Calculated properties

[In(H₃SiO₄)₂(H₂O)₄]⁺ in aqueous solution, octahedral, singlet, ligand bound by 2 O, protonated at O ×6; ligand, in any protonation state: silicate / B3LYP-D4/C-PCM with no outer waters / shortest bond length from In to the ligand's O 2.078 Å / longest bond length from In to the ligand's O 2.087 Å / shortest bond length from In to water 2.238 Å / longest bond length from In to water 2.301 Å